{"formula": "Li4NaNBr2", "sg": "R-3m, rhombohedral", "case": "(11-20) surface, 9.5 Å slab", "xc": "r2SCAN+D3(BJ)-ATM", "E_surf [J/m2]": 0.5}
{"formula": "Ag3SF2", "sg": "Immm, orthorhombic", "case": "(010) surface, 4.9 Å slab", "xc": "DFT-PBEsol", "E_surf [J/m2]": 0.4}